Compound & Space group & System & Theory & Remark & Result \\
\hline
polar orthorhombic O$_2$Zr & - & interstitial argon & DD-RSH-CAM & - & shortest Ar–Zr bond length, q = +4 2.49 Å; shortest Ar–O bond length, q = 0 2.42 Å; shortest Ar–Zr bond length, q = -1 2.44 Å; shortest Ar–O bond length, q = -2 2.43 Å \\
Si in place of Al at the 180° domain wall on (11-20) in wurtzite AlN & - & the armchair inversion boundary, charge +1, one defect per 107 Å² of wall, wall moving held flat & PBEsol on r2SCAN+rVV10 geometries & not checked against measurements & energy barrier for moving the defect-free domain wall over the same wall area 1.873 eV \\
amorphous InGaZnO$_4$ with a low mass density of 5.53 g cm⁻³ & - & O atom (bonded to 2 Ga and 1 Zn; to 1 Ga and 3 Zn without the defect; 1.74 Å from the defect) at an O vacancy (charge +2; the missing O was bonded to 1 In, 1 Ga and 1 Zn; nearest metals Ga at 2.0 Å, Zn at 2.1 Å, In at 2.3 Å, Ga at 2.6 Å and Ga at 3.3 Å) & LAK on r2SCAN geometries & such values missed their lab check; a learned potential made the glass; includes a lasting rearrangement of the glass & ¹⁷O quadrupole coupling constant (C_Q) 4.86 MHz \\
CH3I adsorbed on Ru(0001) & - & - & optB88-vdW//rev-vdW-DF2 & the same calculation in rev-vdW-DF2 missed its lab check on binding energies & Gibbs adsorption energy within the harmonic approximation at 200 °C and 10 Pa -0.13 eV; Gibbs adsorption energy within the harmonic approximation at 300 °C and 10 Pa 0.09 eV; Gibbs adsorption energy within the harmonic approximation at 400 °C and 10 Pa 0.31 eV \\
α-Al2O3 & R-3c & vacancy of O, net spin 0 μB at charge +2 and 1 μB at charge +1 & HISS & - & mass-weighted displacement ΔQ between charge states +2 and +1 1.83 amu^½ Å; max. atomic displacement, +2/+1 0.18 Å \\
polar orthorhombic ZrO$_2$ (space group 29) with cation-site Ca at 3.12% and compensating O vacancies on 1.56% of the O sublattice & - & zero pressure, single Zr$_{31}$CaO$_{63}$ SQS realization, lowest switching path found with all atoms free to move independently, 32 f.u. & HSE06 on r2SCAN+rVV10 geometries & not checked against measurements & ferroelectric switching barrier 26.7 meV per formula unit \\
polar orthorhombic HfO$_2$ (space group 29) with cation-site Lu at 12.5% and compensating O vacancies on 3.12% of the O sublattice & - & mechanically free, single Hf$_{28}$Lu$_4$O$_{62}$ SQS, monodomain, long axis as 1, polarization as 3, sign of P taken from the fluorite reference & PBEsol & not checked against measurements & C$_{44}$ 74 GPa; C$_{55}$ 56 GPa; C$_{66}$ 101 GPa \\
clean (110) surface of molybdenum & - & C atom (bonded to 3 C and Ru; one of 2 alike) of intact adsorbed tricarbonyl(2,3-dimethylbutadiene)ruthenium, at a coverage of 0.89/nm² & PBEsol ΔSCF on r2SCAN+rVV10 geometries & not checked against measurements; at best metastable, as a reacted form is lower; a charge-transfer final state, so the main line may lie higher & core-level C 1s binding-energy shift (relative to C bonded to 3 C and Ru in gaseous Ru(dmbd)(CO)3, after adding the adsorbate-free surface's work function) -1.36 eV \\
*CH$_2$CHCC → *CHCHCC + *H on Al$_3$Ta(110) (Al-terminated) & - & - & harmonic transition-state theory on r2SCAN+rVV10//rev-vdW-DF2 & the same calculation in rev-vdW-DF2 missed its lab check on barriers & log10 of the forward rate constant in s⁻¹ at 200 °C 1.8; log10 of the forward rate constant in s⁻¹ at 300 °C 3.9; log10 of the forward rate constant in s⁻¹ at 400 °C 5.3; log10(k$_{rev}$/s⁻¹) at 300 °C, per site at unit coverages 7.2 \\
extra Co atom in organosilicate glass (SiCOH) with one methyl group to each Si & - & energetically preferred site of each cell, arithmetic mean over cells & DD-PBE0 on r2SCAN geometries & not checked against measurements; the glass is a bond-switching model & double donor level (2+/1+) above E$_v$ 3.99 eV \\
GaN & - & strontium-for-gallium substitution, spin magnetic moments of 2 and 1 μB in charge states +1 and 0, respectively & DD-r2SCAN & - & donor level (1+/0) above E$_v$ 0.56 eV; donor level (1+/0) below E$_c$ 3.13 eV \\
amorphous multicomponent oxide with In, Ga and Zn cations in a mole ratio of 1:1:4 & - & O atom (bonded to 4 Zn; 2.92 Å from the defect) at interstitial H (charge +1; as a hydroxyl; nearest metals Zn at 2.3 Å, Zn at 2.4 Å, Zn at 2.4 Å, Zn at 2.6 Å and Zn at 2.7 Å) & HSE06 on r2SCAN geometries & such values missed their lab check; a learned potential made the glass; includes a lasting rearrangement of the glass & ¹⁷O quadrupole coupling constant (C_Q) 3.20 MHz \\
GaP & - & phosphorus vacancy, charge -1, atom: P with 4 Ga at 2.35 to 2.38 Å, 3.9 Å from the defect & PBEsol ΔSCF on r2SCAN geometries & such values missed their lab check, which had only other elements & P 2p core-level shift relative to the perfect crystal -0.43 eV \\
5-layer stack of WS2 in AbA CaC AcA CaC AcA stacking & - & atomic planes listed from the bottom, A/B/C for anions and a/b/c for cations & LDA & not checked against measurements; the LDA lacks long-range dispersion & interlayer binding energy per interface 12.52 meV/Å^2 \\
methylated a-SiO$_2$ slab modeling SiOCH, bearing 2.8 Si-CH$_3$ groups and 1.4 OH groups per nm² & - & reaction [C10H22Si]H* + RuO4 → [C10H22Si]ORuO2(OH)* at a full inhibitor layer of (dimethylamino)dimethyl(octyl)silane (bound by SiMe2(nOct)(NMe2) + H* → SiC10H23* + C2H7N; 0.7 per nm²), cell footprint 1.45 nm², gas pressure set to 10 Pa & transition-state theory on r2SCAN+rVV10 & not checked against measurements; one patch of a glass that a learned potential made; the slab may have a lower form; with estimated vibrations & activation energy of the reaction from the adsorbed state, from the local Arrhenius slope at 250 °C 0.86 eV; log10 A (s⁻¹), reaction from the adsorbed state, 250 °C 12.1; decadic logarithm of the rate coefficient in s⁻¹ for reaction out of the adsorbed state at 250 °C 3.8; log10 of the backward rate constant (s⁻¹) at 250 °C 0.9; log10 of the site-normalized forward reaction rate in s⁻¹ at 250 °C, treating the reaction as irreversible -4.2 \\
amorphous In-Ga mixed oxide with a molar In-to-Ga ratio of 1:5 & - & O atom (bonded to 1 In and 2 Ga; 3.40 Å from the defect) at an O vacancy (charge +2; the missing O was bonded to 3 Ga; nearest metals Ga at 2.1 Å, Ga at 2.6 Å, Ga at 2.7 Å, Ga at 3.1 Å and Ga at 3.4 Å) & LAK on r2SCAN geometries & such values missed their lab check; a learned potential made the glass; includes a lasting rearrangement of the glass & ¹⁷O quadrupole coupling constant (C_Q) 5.56 MHz \\
Mo2As3 & C2/m & r2SCAN structure, axes b < c < a & r2SCAN + Boltzmann transport with a constant mean free path & this method missed its lab check; a component's sign depends on the scattering that is assumed; the bands' parts of the mean Hall coefficient nearly cancel, so unequal scattering could change even its sign; so anisotropic that a polycrystal's value can lie far from the mean & orientationally averaged weak-field ordinary Hall coefficient at 295 K 4.07 ×10⁻¹⁰ m³/C \\
amorphous In-Ga-Zn oxide (In:Ga:Zn = 1:3:2) & - & In atom (neighbours O at 2.11, 2.12, 2.18, 2.19, 2.29 and 2.44 Å; nearest metal Ga at 2.97 Å; 2.44 Å from the defect) at an O vacancy (charge +1; the missing O was bonded to 1 In and 3 Ga; nearest metals Ga at 1.6 Å, Ga at 1.8 Å, Ga at 2.3 Å, In at 2.4 Å and Ga at 3.2 Å) & HSE06 on r2SCAN geometries & not checked against measurements; a learned potential made the glass; this method's Ga and In couplings were 30 to 70% too small in two measured radicals; the isotropic part lacks core polarization; this form is never the stable one in HSE06 & ¹¹⁵In isotropic hyperfine coupling constant -39.8 MHz; ¹¹⁵In hyperfine coupling tensor principal component (smallest in magnitude) -37.2 MHz; middle eigenvalue of the In-115 hyperfine matrix (ordered by magnitude) -40.5 MHz; ¹¹⁵In A-tensor principal value (largest by absolute value) -41.6 MHz \\
slab model of the orthorhombic Pbcn Hf$_{0.5}$Zr$_{0.5}$O$_2$ (110) surface (free-standing, 6 cation layers) & - & pristine surface, alternating planes of hafnium and zirconium, indexed using lattice parameters 5.0, 5.7 and 5.2 Å & r2SCAN+rVV10 & this method missed its lab check & Δd_1,2/d$_{bulk}$ (cation layers counted from the surface, average of both surfaces) -0.4 %; Δd_2,3/d$_{bulk}$ (cation layers counted from the surface, average of both surfaces) -0.3 %; Δd_3,4/d$_{bulk}$ (cation layers counted from the surface, average of both surfaces) -0.1 % \\
CH$_2$CH* fragmentation step giving CH$_2$* + CH* on an IrAl(110) slab with an Al/Ir mixed termination & - & - & RPBE//rev-vdW-DF2 & - & E$_{TS}$ − E$_{IS}$, with the adsorbed reactant as initial state 1.51 eV \\
AlMe2(OiPr) adsorbed on bare C54-TiSi2(001) & - & coverage 0.64 per nm², intact & r2SCAN+rVV10 & not checked against measurements; the thin slab distorts; counts from the monomer, though the vapour can be largely dimers; the surface is metastable, as it has a lower form; a bond of the surface opens & electronic adsorption energy ΔE$_{ads}$, exothermic negative -2.68 eV \\
(10-14)-oriented CoCl$_2$ surface & - & ligand transfer Cl* + HCOOH → HCOO* + HCl, which hands HCOO to a top Co atom (originally bonded to 5 Cl), 1.49 nm² supercell & r2SCAN+rVV10 & - & zero-point energy correction to the activation barrier, relative to the adsorbed state -0.12 eV; ZPE(TS) − ZPE(separated reactants) -0.07 eV; zero-point vibrational energy correction to the adsorption energy before reaction 0.05 eV; ΔZPE of reaction (separated reactants → separated products) -0.11 eV \\
gas-phase dissociative ionization e⁻ + CF3C≡CF → CF3 + C2F⁺ + 2 e⁻ & - & parent molecule: tetrafluoropropyne & B2GP-PLYP-D3(BJ)//ωB97X-D3(BJ) & this method's mean absolute error is over its lab check's limit & thermodynamic energy threshold E$_{thr}$ at 0 K 16.59 eV \\
vacant O site with 2 N occupying 2 adjacent O sites, near the amorphous HfO$_2$/amorphous In$_2$O$_3$ interface & - & 0.6 angstroms inside the In$_2$O$_3$ (amorphous) from interface 1 & r2SCAN & one site in one model; one charge is only metastable; the glass itself may hold the carrier; includes a wider rearrangement of the stack; an unsure charge correction; the same calculation in HSE06 missed its lab check & E$_t$ − E$_v$ (+2/+1), a-In$_2$O$_3$ 1.83 eV; E$_t$ − E$_v$ (+2/0), a-In$_2$O$_3$ 1.87 eV \\
gas-phase reaction MoCl4(NCMe)2 → MoCl3(NCMe)2 + Cl & - & NCMe: acetonitrile & PBE0-D3(BJ) & a ground state's spin is unsure & BDE_298 282.0 kJ mol⁻¹; ΔS$_{rxn}$ at 298 K and 1 bar 139 J/(mol K) \\
In$_2$O$_3$ in the amorphous phase & - & O atom (bonded to 3 In at 2.11 to 2.14 Å), pristine, quenched model 1 & LAK on r2SCAN geometries & such values missed their lab check; a learned potential made the glass & ¹⁷O quadrupole coupling constant (C_Q) 4.53 MHz \\
V & Im-3m & H–vacancy complex, hydrogen with 5 V in its first coordination shell & RPBE on rescaled r2SCAN geometries & run without spin, though r2SCAN would give the crystal moments & ZPE-uncorrected E$_{bind}$(H_i–vacancy) with attraction taken as positive 0.33 eV; H–vacancy binding energy (relative to interstitial H, positive for attraction, with r2SCAN ZPE correction) 0.40 eV \\
wurtzite BeO & P63mc & Si on Be's site & HSE06 & a further charge may be stable & highest stable charge q 2 e; lowest stable charge state q -4 e \\
gas-phase reaction SnEt4 → SnHEt3 + C2H4 & - & - & ωB97M(2)//PBE0-D3(BJ) & not checked against measurements & molar enthalpy of reaction, Δ_rH_m, at 298 K 109.6 kJ mol⁻¹ \\
[Fe(CN)$_2$(H$_2$O)$_4$] (solvent: water) & - & octahedral, quintet, ligand bound by 2 C; ligand, in any protonation state: cyanide & B3LYP-D4/C-PCM with no outer waters & - & d(Fe–C_ligand) 2.144 Å; d$_{min}$(Fe–OH2) 2.220 Å; greatest iron–oxygen bond length to an aqua ligand 2.233 Å \\
B$_3$Ru$_7$ & P6$_3$mc & cell and coordinates from the r²SCAN meta-GGA & PBEsol & - & a-axis ρ₀λ figure of merit in the constant-mean-free-path approximation 16.6 ×10⁻¹⁶ Ω m²; c-axis ρ₀λ figure of merit in the constant-mean-free-path approximation 11.8 ×10⁻¹⁶ Ω m²; resistivity times electron mean free path (same λ for all states, from the directional mean of the conductivity) 14.6 ×10⁻¹⁶ Ω m² \\
clean (111) surface of rhodium & - & surface Rh atom (bonded to 9 Rh, and to C of the adsorbate; 0.1 Å above the adsorbate-free surface's top heavy atom; one of 2 alike) beside intact adsorbed CH2, at a coverage of 1.01/nm² & r2SCAN+rVV10 & at best metastable, as a reacted form is lower & minimum Rh–Rh bond length 2.66 Å; max. Rh-Rh bond distance 2.74 Å; d(Rh–C_ads) 2.01 Å \\